Computed values

[SevenNet-l3i5 (machine-learned potential)] In3Al6BC2 (C2/m): volume = 17.7 Å3/atom
[r²SCAN] AuCu3-type YSn3 (Pm-3m): volume = 25.9 Å3/atom
[r2SCAN+rVV10] La2Ir2Ni (Immm): volume = 20.7 Å3/atom
[PBEsol] ScAlTa2O8 (P1): volume = 10.4 Å3/atom
[EAM (force field)] Pt5Pd (P2/m) (remark: doubtful: the cell's symmetry or starting geometry may have kept it from a lower structure): volume = 15.4 Å3/atom
[HSE06+D3] CaCdI4 (C2/m): volume = 39.7 Å3/atom
[MACE-MPA-0 (machine-learned potential)] In2Al3P5 (R3m): volume = 22.9 Å3/atom
[r²SCAN] eta-Mn3N2 (I4/mmm) (remark: not the ground state): volume = 10.4 Å3/atom
[PET-OMat-S (machine-learned potential)] Hf5ZrRuS (P1): volume = 20.5 Å3/atom
[PET-OMat-S+D3(BJ) (machine-learned potential)] Ca6CoNiMn2O12 (R32) (remark: not the ground state): volume = 11.6 Å3/atom
[r2SCAN+D3(BJ)] In2Se2S3 (C2/m): volume = 25.1 Å3/atom
[HSE06] HfTiSiGeO8 (Imm2): volume = 10.0 Å3/atom